r2SCAN predicts that CaGa₄IrRh₂ (R3̄m, #166) has an ω_p of 3.88 eV, a √⟨v_F²⟩ of 4.81 ×10⁵ m/s, a product of electrical resistivity ρ and carrier mean free path λ of 19.1 ×10⁻¹⁶ Ω m², a minimum plasma energy ħω_p of 1.29 eV, a maximum plasma frequency of 4.66 eV and a resistivity–mean free path product along the best axis of 13.4 ×10⁻¹⁶ Ω m².

r2SCAN predicts that Au₁₀Cu₂Sr (Fmmm, #69) has a reflectivity (450 nm) of 49 %, a reflectivity (550 nm) of 59 %, a reflectivity (633 nm) of 69 % and a reflectivity (650 nm) of 71 %.

r2SCAN gives F₆Rb₂SnZn (Fm3̄m, #225) a mean atomic volume of 17 Å³ per atom.

r2SCAN+rVV10 gives GaSb₃Se₆ (Cmc2₁, #36) (remark: elastically unstable) an elastic tensor component C44 of 4.7 GPa, an elastic tensor component C55 of 14.0 GPa and an elastic tensor component C66 of -8.7 GPa.

r2SCAN gives KS₄Sc₂Tl (P6̄m2, #187) a number of 3p electrons per potassium atom in filled states of 6.0, an occupied K 3p band center relative to the valence band maximum of -13.70 eV, a number of 6s electrons per thallium atom in filled states of 1.8, an occupied Tl 6s band center relative to the valence band maximum of -4.41 eV, a number of 6p electrons per thallium atom in filled states of 0.9 and a number of 3d electrons per scandium atom in filled states of 1.6.

r2SCAN+U predicts that NaCr2ThO8 (I-4m2) has a net magnetization of 0.0 μB per atom.

r2SCAN gives MoO₆PdSr₂ (C2/m, #12) an elastic tensor component C44 of 78.2 GPa, an elastic tensor component C55 of 15.5 GPa, an elastic tensor component C66 of 19.6 GPa, an elastic tensor component C15 of -6.6 GPa, an elastic tensor component C25 of -4.6 GPa and an elastic tensor component C35 of 7.0 GPa.

r2SCAN predicts that AgF₅Zn (C2/c, #15) has an electron effective mass along b of 1.5 m_0, an effective mass of electrons at an angle of 14° to the normal of the ab plane of 2.7 m_0 and an effective electron mass at 14° to the a direction of 5.0 m_0.

r2SCAN predicts that Kurrol's salt (NaO₃P) (P2₁/c, #14) has an electron effective mass along b of 0.52 m_0, a conduction-band effective mass along the bc-plane normal of 0.53 m_0 and an electron effective mass m_e* along the c direction of 0.54 m_0.

r2SCAN predicts that Al₃Ge₂Mg₃Rh (P6̄2m, #189) has a mean atomic volume of 17 Å³ per atom.

r2SCAN gives ThCr2Si2-type As₂Ni₂Pr (I4/mmm, #139) (remark: metallic, and in good metals electrons carry most of the heat) a K/μ of 2.05, a longitudinal speed of sound of 4.78 km/s, a S-wave velocity V_S of 2.60 km/s, an average speed of sound of 2.90 km/s, a Debye temperature (Θ_D) of 337 K and a minimum lattice thermal conductivity κ_min of 0.84 W/m·K.

r2SCAN gives Ba₃O₇Sr₄ (Immm, #71) a K/μ of 1.79, a longitudinal speed of sound of 5.13 km/s, a S-wave velocity V_S of 2.90 km/s, an average speed of sound of 3.23 km/s, a Debye temperature (Θ_D) of 360 K and a minimum lattice thermal conductivity κ_min of 0.86 W/m·K.

r2SCAN gives Al₃Cr₂Fe₃ (Immm, #71) a Fermi-level DOS projected onto Cr 3d orbitals (per eV per Cr atom) of 0.46, a Fermi-level DOS projected onto Fe 3d orbitals (per eV per Fe atom) of 0.91 and a Fermi-level DOS projected onto Al 3p orbitals (per eV per Al atom) of 0.096.

r2SCAN shifted to the HSE06 gap predicts that BaP2O6 (P212121) has a zero-frequency electronic refractive index of 1.63, a high-frequency dielectric constant of 2.66, a refractive index at 589 nm of 1.64, a zero-frequency electronic birefringence Δn(0) of 0.033, an optical birefringence at 589 nm of 0.035 and an Abbe number of 79. As measured, BaP2O6 (amorphous) has a refractive index of 1.5899 (at 546.1 nm).

r2SCAN predicts that C₂GaMo₄Sn (P6̄m2, #187) has a V_zz(C) of 0.21 ×10²¹ V/m² and a η_Q(C) of 0.00.

r2SCAN gives GaIrLa (Pnma, #62) a calculated band-gap energy (incl. SOC) of 0.00 eV.